Crystal & Space group & Theory & Remark & Enthalpy of formation [eV/atom] \\
\hline
Hf2PtS4Se2 & P3m1 & r2SCAN+D3(BJ) & - & -1.36 \\
Ga3Al2N4As & R3m & DFT (LDA) & doubtful: it includes the strain energy of another functional's geometry & -0.89 \\
Pd10CoNi & I4/mmm & PET-OMat-S (machine-learned potential) & - & -0.01 \\
Zr2MoMg & P4/mmm & SCAN & - & -0.04 \\
Zr2CrFe3 & R-3m & r2SCAN+rVV10 & not the ground state; doubtful & -0.05 \\
Na2InAsI6 & R3 & DFT (LDA) & doubtful: it includes the strain energy of another functional's geometry & -0.92 \\
CsRbK2S2 & P4mm & r2SCAN+D3(BJ) & - & -1.31 \\
Fr2CuAgTiTe4 & C222 & r2SCAN+D3(BJ)-ATM & - & -0.84 \\